Calculated properties

α-alumina, pair made of a carbon-for-oxygen substitution and a chlorine-for-oxygen substitution ($\mathrm{C_{O}}$–$\mathrm{Cl_{O}}$), q = 0, S = 1/2, approximately C1 symmetry
functional: r2SCAN on HSE06 geometries
net spin on all the Al atoms: 0.09 electrons
net spin on all the C atoms: 0.74 electrons
net spin on all the Cl atoms: 0.06 electrons
net spin on all the O atoms: 0.12 electrons

aluminum nitride, potassium-for-aluminum substitution ($\mathrm{K_{Al}}$), q = -1, S = 1/2, approximate Cs symmetry
functional: r2SCAN on HSE06 geometries
net spin on all the Al atoms: -0.01 electrons
net spin on all the K atoms: 0.05 electrons
net spin on all the N atoms: 0.96 electrons

ordered Hf$_{0.5}$Zr$_{0.5}$O$_2$ (space group #7), pair made of an aluminum-for-hafnium substitution and an aluminum-for-hafnium substitution ($\mathrm{Al_{Hf}}$–$\mathrm{Al_{Hf}}$), polar orthorhombic, layer-by-layer Hf/Zr ordering on (001), defect charge -1, total spin 1/2, defect point group ≈ C1
functional: PBEsol on HSE06 geometries
remark: this charge is never the stable one
net spin on all the Al atoms: -0.01 electrons
net spin on all the Hf atoms: 0.00 electrons
net spin on all the O atoms: 1.01 electrons
net spin on all the Zr atoms: -0.01 electrons